Calculations on the Sn vacancy adjacent to a Sb-for-Sn substitution in cassiterite (stannic oxide) (charge -2, spin 1/2, about C1 symmetry, nucleus: O with 2 Sn at 2.06 to 2.09 Å, with the most spin) with PBEsol on HSE06 geometries (remark: not fully relaxed) yield a Fermi contact hyperfine coupling a_iso of ¹⁷O of -22.6 MHz, an anisotropic ¹⁷O hyperfine coupling constant b (A∥ = a + 2b) of -95.3 MHz, a ¹⁷O NQCC of -8.33 MHz and an atomic spin population (Voronoi partitioning) of 0.660 electrons.
With RPBE on r2SCAN geometries, we obtain for vanadium diffusion by exchange with a vacancy in tungsten carbide (P-6m2) (substitutional on the W site, paired with V_W) (remark: the same calculation in r2SCAN missed its lab check) an activation energy of diffusion at a fixed vacancy concentration of 3.43 eV.